DFT results

* a-InGaZnO<sub>4</sub> (low density, 5.24 g/cc), Ga atom (bonded to 4 O; 3.78 Å from the defect) at an O vacancy holding one H (charge -1; as H on metal; the missing O was bonded to 2 Ga and 1 Zn; nearest metals Ga at 1.7 Å, Ga at 1.8 Å, Zn at 3.1 Å, Zn at 3.3 Å and In at 3.4 Å): DFT-r2SCAN (remark: such values missed their lab check; a learned potential made the glass; metals trap two of the electrons, and in HSE06 such forms are almost never as stable as charge +1) ⁷¹Ga quadrupole coupling constant (C_Q) -13.8 MHz, η (EFG) 0.33